DFT results

first transition state for Hf–O bond cleavage in Hf(OH)₃-OHf(OH)₃ (HfO₂ cluster model) by H₃PO₄ in water, 2 further explicit waters, etchant at 1 mol/L, a path on which the metal first binds the new group; at this point: Hf-O forms by ωB97M-V/SMD//B3LYP-D4 → Wiberg bond order (WBO) of the hafnium–oxygen bond to the leaving group 0.86, intrinsic atomic orbital partial charge on the central hafnium atom 1.77 e, IAO charge on the leaving O -0.85 e, forming-bond Hf–O Wiberg index 0.12
INT2 for Hf–O bond cleavage in Hf(OH)₃-OHf(OH)₃ (HfO₂ cluster model) by aqueous HF₂⁻, 3 further explicit waters, etchant at 1 mol/L, a path on which the metal first binds the new group; at this point: with the bond whole and a new group other than water on the metal by ωB97M-V/SMD//B3LYP-D4 → Wiberg bond order (WBO) of the hafnium–oxygen bond to the leaving group 0.42
the second transition state in the aqueous cleavage of the Hf-O bond of Hf(OH)F2-OHf(OH)3 (a cluster model of HfO2) by HF with H3O⁺, 3 further explicit waters, etchant at 1 mol/L, its parts already together, a path on which the metal first binds the new group; at this point: 2 H transfers by ωB97M-V/SMD//B3LYP-D4 → Wiberg bond order (WBO) of the hafnium–oxygen bond to the leaving group 0.61, intrinsic atomic orbital partial charge on the central hafnium atom 1.83 e, IAO charge on the leaving O -0.85 e
first transition state in the aqueous cleavage of the Hf-O bond of Hf(OSiH3)2(OH)-OSiH3 (a cluster model of a silicate of Hf) by HF with H3O⁺, 3 further explicit waters, etchant at 1 mol/L, its parts already together, a path on which the metal first binds the new group; at this point: Hf-F forms and H transfer by ωB97M-V/SMD//B3LYP-D4 → Wiberg bond order (WBO) of the hafnium–oxygen bond to the leaving group 0.83, intrinsic atomic orbital partial charge on the central hafnium atom 1.73 e, IAO charge on the leaving O -0.92 e, forming-bond Hf–F Wiberg index 0.10
the third transition state in the aqueous cleavage of the Hf-O bond of HfF3-OHf(OH)3 (a cluster model of HfO2) by HF2⁻, 3 further explicit waters, etchant at 1 mol/L, a path on which the metal first binds the new group; at this point: Hf-O breaks by ωB97M-V/SMD//B3LYP-D4 → Wiberg bond order (WBO) of the hafnium–oxygen bond to the leaving group 0.15, intrinsic atomic orbital partial charge on the central hafnium atom 1.88 e, IAO charge on the leaving O -0.85 e
the second intermediate in the aqueous cleavage of the Hf-O bond of Hf(OH)3-OY(OH)2(H2O) (a cluster model of doped or mixed HfO2) by H3PO4, 3 further explicit waters, etchant at 1 mol/L, a path on which the metal first binds the new group; at this point: with the bond whole and a new group other than water on the metal by ωB97M-V/SMD//B3LYP-D4 → Wiberg bond order (WBO) of the hafnium–oxygen bond to the leaving group 0.25, intrinsic atomic orbital partial charge on the central hafnium atom 1.73 e, IAO charge on the leaving O -0.68 e
third intermediate (INT3) in the aqueous H₃PO₄ cleavage of the Hf-O bond of Hf(OH)₃-OHf(OH)₃, a cluster model of HfO₂, no further explicit waters, etchant at 1 mol/L, a path on which the metal first binds the new group; at this point: with the bond whole and a new group other than water on the metal by ωB97M-V/SMD//B3LYP-D4 → Wiberg bond order (WBO) of the hafnium–oxygen bond to the leaving group 0.33, intrinsic atomic orbital partial charge on the central hafnium atom 1.81 e, IAO charge on the leaving O -0.80 e